compound & symmetry & case & theory & mean density of states in a window of roughly ±0.4 eV centred on E$_{F}$ [states/eV per atom] \\
\hline
AlIn2GaTe4 & I422 & - & PBEsol & 0.173 \\
ordered NiGe$_{0.5}$Si$_{0.5}$ & P2$_{1}$/m & Co$_{Ni}$ defect (site 1 of 2), 25% Co doping & LDA & 0.300 \\